compound, system, theory, remark, "EB(Ru 3d5/2) (EF = 0, calibrated to one experimental line) [eV]", Ru 3d5/2 binding energy shift relative to the substrate peak [eV]
bare Ru(0001), "surface Ru atom (bonded to 9 Ru, and to O of the adsorbate; level with the adsorbate-free surface's top heavy atom; one of 3 alike) beside the adsorbed product of the step H2O → OH* + H* (H2O dissociates at a bond to H), coverage 0.99 per nm²", PBEsol ΔSCF on r2SCAN+rVV10 geometries, the product may have lower forms, 279.82, -0.18